Calculated properties

a mean-field microkinetic model on r²SCAN+rVV10//rev-vdW-DF2 (worse than guessing on published processes) gives thermal ALD of Ru on Ru(10-15) from Ru(Me-amd)2(CO)2, then H2O (doses: 10 Pa for 2 s then 100 Pa for 10 s, with 5 s purges, Me-amd: N,N'-dimethylacetamidinate) (remark: this model missed its lab check; every site acts as a step edge in the model; the precursor already loosens a ligand as it lands; the model has no sink for the precursor's carbon, so any that stays limits growth; self-limited growth) a net growth per cycle of ruthenium at a deposition temperature of 200 °C of 0.64 atoms/nm², a net growth per cycle of ruthenium at a deposition temperature of 300 °C of 11 atoms/nm² and a net growth per cycle of ruthenium at a deposition temperature of 400 °C of 9.4 atoms/nm².